* NbTaK₂S₆ in P4/mmm: SevenNet-0 (machine-learned potential) (remark: without LO-TO splitting) ω_max(Γ) 336 cm^-1
* InCdS₂Br in C2/m: PBE lowest q = 0 optical phonon frequency ν_opt (minus sign if imaginary) 36.47 cm^-1
* ZnCdO₂ in Cm, +2.25% [010]/[100] shear strain: PBEsol total energy per atom referenced to zero strain 0.420 meV per atom, shear stress 0.500 GPa
* VCaCsF₆ in Imma: r2SCAN net spin moment 0.0 μB per atom
* BiZnK₄As in R3m, (101̄0)-plane biaxial strain: +1%, cell clamped out of plane: r2SCAN total energy per atom referenced to zero strain 0.923 meV per atom, mean in-plane stress σ∥ (positive = tensile) 0.356 GPa
* Ru₃NbTi₂ in P4/mmm: r2SCAN atomic volume 15 Å^3/atom
* Ga2Al2N3Sb in Pm, -0.75% biaxial strain in the (001) plane: LAK density of states within about 0.2 eV of the Fermi energy 0.083 states/eV per atom
* Ti₂LaBaO₆ in Fm3̄m: SevenNet-0 (machine-learned potential) longitudinal sound velocity vl (polycrystalline) 6.503 km s⁻¹, aggregate shear-wave velocity VS 3.489 km s⁻¹, elastic Debye temperature θD 496.7 K
* ScAsO₄ in I4₁/a: PBEsol volumetric mass density 4.942 g cm⁻³, average distance from each atom to its closest neighbor 1.798 Å, a-axis length 4.813 Å, lattice parameter c 10.67 Å, mean Sc-site bond distance (CN = 8) 2.219 Å
* AgLiTe in F4̄3m: MACE-MPA-0 (machine-learned potential) longitudinal sound velocity vl (polycrystalline) 3.125 km s⁻¹, aggregate shear-wave velocity VS 1.548 km s⁻¹, elastic Debye temperature θD 178.7 K
* HfZrSr₂O₆ in I4/m: PBEsol heat of formation -3.5 eV/atom
* SnInAg₆ in P4/mmm: PET-OMat-S (machine-learned potential) heat of formation 0.0 eV/atom
* Al₃AuLi₂O₆ in C2/m: SevenNet-l3i5 (machine-learned potential) (remark: without LO-TO splitting) ω_max(Γ) 722 cm^-1
* Zn₂CdMg₃Se₆ in P3m1, in the unit cell of Mg₃CdZn₂S₆: HSE06@PBE calculated electronic band gap 2.6 eV
* In5Al2SbAs6 in Imm2: PET-OMAD-S+D3(BJ) (machine-learned potential) atomic volume 27 Å^3/atom
* MnCaO₂ in C2/m: BLYP maximum spin magnetic moment on a single atom 4.509 μB